{"compound": "a free-standing (110) film of 8 cation layers cut from monoclinic (P21/c) ZrO2", "system": "with 1 HCl taken up on each face per 39 Å² cell", "method": "r²SCAN+rVV10", "remark": "not checked against measurements", "average bond length in cation layer 1 from the surface (averaged over both surfaces) [Å]": 2.137, "average bond length in cation layer 2 from the surface (averaged over both surfaces) [Å]": 2.144, "average bond length in cation layer 3 from the surface (averaged over both surfaces) [Å]": 2.137, "average bond length in cation layer 4 from the surface (averaged over both surfaces) [Å]": 2.142}
{"compound": "M-phase (P21/c) Hf₀.₅Zr₀.₅O₂ (011) film with 8 layers of metal ions and vacuum on both sides", "system": "Hf and Zr in alternate planes, with 5 H2O taken up on each face per 38 Å² cell", "method": "r²SCAN+rVV10", "remark": "not checked against measurements", "average bond length in cation layer 1 from the surface (averaged over both surfaces) [Å]": 2.135, "average bond length in cation layer 2 from the surface (averaged over both surfaces) [Å]": 2.127, "average bond length in cation layer 3 from the surface (averaged over both surfaces) [Å]": 2.133, "average bond length in cation layer 4 from the surface (averaged over both surfaces) [Å]": 2.129}
{"compound": "isolated slab with 6 metal-atom layers built from bulk ferroelectric Pca21 HfO₂ in the (010) orientation", "system": "polar axis c, with 1 × (O replaced by 2 Cl) on each face per 26 Å² cell", "method": "r²SCAN+rVV10", "remark": "not checked against measurements", "average bond length in cation layer 1 from the surface (averaged over both surfaces) [Å]": 2.204, "average bond length in cation layer 2 from the surface (averaged over both surfaces) [Å]": 2.132, "average bond length in cation layer 3 from the surface (averaged over both surfaces) [Å]": 2.132}